First-principles data

[PET-OMAD-S (machine-learned potential)] Ca6Mg2N in Fm-3m, no. 225: polycrystalline longitudinal sound velocity = 4.791 km s⁻¹, S-wave velocity of the polycrystalline material = 2.688 km s⁻¹, elastic Debye temperature θ_D = 287.9 K
[DFT-r2SCAN] VCrNi8 in P4/m, no. 83: density of states N(E) averaged over approximately E_F ± 0.4 eV = 1.288 states/eV per atom, highest Gamma-point phonon wavenumber of the calculated cell = 283.4 cm⁻¹, E_mix (ref. VNi4 and CrNi4, both I4/m) = -2.093 meV per atom